DFT results

## Ru solute atom at a CSL interface of Cu(111) and W(110), A = 1.11 nm² per solute, coincidence lattice of 10:8 surface meshes, azimuthal rotation 5.3°, W strained by -0.3% and -2.3%
PBEsol results
remark: the same calculation in r2SCAN missed its lab check; an idealized interface, with no sites tried inside the W; the conductor would break within itself first
Rice-Wang change in work of separation per solute atom, solute on the W fracture surface (negative if embrittling): 0.17 eV

## Ni-site S at the coincidence interface of NiAl(110) on O-terminated α-quartz SiO2(0001), 1.74 nm² of interface per solute atom, surface cell ratio 15:8, relative rotation 30°, residual SiO2 strain 2.9% / 0.8%
r2SCAN results
remark: this method missed its lab check; an idealized interface, with no sites tried inside the SiO2; the partner has distorted; the fracture surfaces are metastable; a lower, rearranged form isn't counted; the conductor would break within itself first; the bare oxygen-rich face may have a lower form
change in Griffith work of interfacial separation per solute atom (Rice-Wang, negative if embrittling), solute on the NiAl fracture surface: -1.10 eV
areal change in work of separation caused by the solute (negative if embrittling), solute on the NiAl fracture surface: -0.10 J m-2

## Co replacing Al at the coincidence heterointerface of NiAl(110) and the Si-terminated (111) face of 3C-SiC, 1.16 nm² of interface per solute atom, surface cell ratio 10:14, relative rotation 10.9°, residual SiC strain 1.4% / -0.6%
PBEsol results
remark: the same calculation in r2SCAN missed its lab check; an idealized interface, with no sites tried inside the SiC
change in Griffith work of interfacial separation per solute atom (Rice-Wang, negative if embrittling), solute on the NiAl fracture surface: 0.25 eV

## interstitial O at the coincidence interface of RuAl(110) with O-terminated α-quartz SiO2(0001), 1.26 nm² of interface per solute atom, surface cell ratio 10:6, relative rotation 0°, residual SiO2 strain 1.1% / -1%
PBEsol results
remark: the same calculation in r2SCAN missed its lab check; an idealized interface, with no sites tried inside the SiO2; the partner has distorted; the interface was relaxed in a higher electronic state; the conductor would break within itself first; the fracture surfaces are metastable; the bare oxygen-rich face may have a lower form
change in Griffith work of interfacial separation per solute atom (Rice-Wang, negative if embrittling), solute on the RuAl fracture surface: -0.81 eV

## Ru substituting for Al at the Σ9 (221)[1-10] symmetric tilt grain boundary in CsCl-type NiAl, one solute atom per 0.74 nm²
PBEsol results
remark: not checked against measurements; the cut leaves faces that lie above the crystal's plain ones
change in Griffith work of interfacial separation per solute atom (Rice-Wang, negative if embrittling), solute at the energetically preferred site on either fracture surface: 0.18 eV

## Al (fcc) sigma-3 (111)[1-10] symmetric tilt grain boundary containing Zr, Γ = 1/0.83 atoms/nm²
PBEsol results
remark: only its sign in r2SCAN was checked against measurements; may depend on the cell's size
ΔW_sep per solute atom (Rice-Wang), as-cleaved solute site, negative for embrittlement: 0.40 eV

## Ru in bcc W at the Σ = 3 symmetric tilt boundary, GB plane (111), rotation axis [1-10], Γ = 1/0.70 atoms/nm²
r2SCAN results
remark: only its sign was checked against measurements
change in Griffith work of interfacial separation per solute atom (Rice-Wang, negative if embrittling), solute at the energetically preferred site on either fracture surface: -0.10 eV
change in work of separation per unit area (solute at its most stable site on either fracture surface): -0.02 J m-2

## Cl at the coincidence interface of Ru(0001) with β-Si3N4(0001), one solute atom per 1.58 nm², matched at 25:3 surface cells, rotated by 30°, Si3N4 strained by 2.6% and 2.6%
PBEsol results
remark: the same calculation in r2SCAN missed its lab check; an idealized interface, with no sites tried inside the Si3N4; the fracture surfaces are metastable; includes a transfer of charge that parted faces wouldn't have
change in Griffith work of interfacial separation per solute atom (Rice-Wang, negative if embrittling), solute on the Si3N4 fracture surface: -2.18 eV

## W on the Ru site at the coincidence interface between RuAl(110) and N-terminated TiN(111), 1.64 nm² of interface per solute atom, surface cell ratio 13:21, relative rotation 11.3°, residual TiN strain 1.7% / -1.2%
RPBE results
remark: the same calculation in r2SCAN missed its lab check; an idealized interface, with no sites tried inside the TiN
change in Griffith work of interfacial separation per solute atom (Rice-Wang, negative if embrittling), solute on the TiN fracture surface: -0.03 eV

## interstitial C at the metastable form of the coincidence interface of C54 TiSi2(001) with N-terminated TiN(111), one solute per 1.38 nm² of interface, 7:19 surface-cell match, rotation angle 4.2°, TiN under -3.1% and -3.6% in-plane strain, a shortest, c longest
RPBE results
remark: the same calculation in r2SCAN missed its lab check; an idealized interface, with no sites tried inside the TiN; the clean interface may be only metastable; on the faces it's nearly two separate defects; the fracture surfaces are metastable; the host has moments that may be an artifact; the conductor would break within itself first
change in Griffith work of interfacial separation per solute atom (Rice-Wang, negative if embrittling), solute on the TiSi2 fracture surface: -1.29 eV

## substitutional Sn on the Rh site at the Σ3 (112)[1-10] symmetric tilt grain boundary of CsCl-type RhAl, Γ = 1/0.87 atoms/nm²
r2SCAN results
remark: not checked against measurements
change in Griffith work of interfacial separation per solute atom (Rice-Wang, negative if embrittling), solute at the energetically preferred site on either fracture surface: -3.61 eV
change in work of separation per unit area (solute at its most stable site on either fracture surface): -0.67 J m-2
free-surface segregation energy ΔE_seg^FS in RhAl, relative to the solute on a substitutional bulk site, for the most stable site on either fracture surface (negative = segregation favored): -5.39 eV

## interstitial F at the coherent interface of C54 TiSi2(001) with O-terminated α-quartz SiO2(0001), one solute atom per 0.59 nm², matched at 1:1 surface cells, rotated by 0.1°, SiO2 strained by -2.9% and -3.4%, with a the shortest axis and c the longest
RPBE results
remark: the same calculation in r2SCAN missed its lab check; an idealized interface, with no sites tried inside the SiO2; the fracture surfaces are metastable; the host has moments that may be an artifact; the conductor would break within itself first; the bare oxygen-rich face may have a lower form
change in Griffith work of interfacial separation per solute atom (Rice-Wang, negative if embrittling), solute on the TiSi2 fracture surface: -1.88 eV

## W substituting for Al at the coincidence interface of Al-terminated θ-CuAl2(001) with Ta-terminated WC-type TaN(0001), one solute atom per 1.08 nm², matched at 3:15 surface cells, rotated by 15°, TaN strained by 0.1% and -3.7%
PBEsol results
remark: the same calculation in r2SCAN missed its lab check; an idealized interface, with no sites tried inside the TaN; a lower, rearranged form isn't counted; the conductor would break within itself first; the fracture surfaces are metastable
change in Griffith work of interfacial separation per solute atom (Rice-Wang, negative if embrittling), solute on the TaN fracture surface: 1.92 eV

## Ti substituting for Cu at the coincidence interface of Al-terminated θ-CuAl2(001) with TiN(001), one solute atom per 0.72 nm², matched at 1:4 surface cells, rotated by 0°, TiN strained by 0.3% and 0.3%
RPBE results
remark: the same calculation in r2SCAN missed its lab check; an idealized interface, with no sites tried inside the TiN; may depend strongly on the coverage
change in Griffith work of interfacial separation per solute atom (Rice-Wang, negative if embrittling), solute on the TiN fracture surface: 2.64 eV

## Fe at the Σ19 (116)[1-10] symmetric tilt grain boundary in bcc Mo, one solute atom per 0.61 nm²
PBEsol results
remark: only its sign in r2SCAN was checked against measurements
change in Griffith work of interfacial separation per solute atom (Rice-Wang, negative if embrittling), solute at the energetically preferred site on either fracture surface: 0.53 eV

## Ir-site Cu at the coincidence interface of IrAl(110) on O-terminated α-quartz SiO2(0001), 1.27 nm² of interface per solute atom, surface cell ratio 10:6, relative rotation 0°, residual SiO2 strain 1.4% / -0.6%
PBEsol results
remark: the same calculation in r2SCAN missed its lab check; an idealized interface, with no sites tried inside the SiO2; the partner has distorted; the conductor would break within itself first; the fracture surfaces are metastable; the bare oxygen-rich face may have a lower form
change in Griffith work of interfacial separation per solute atom (Rice-Wang, negative if embrittling), solute on the IrAl fracture surface: 0.17 eV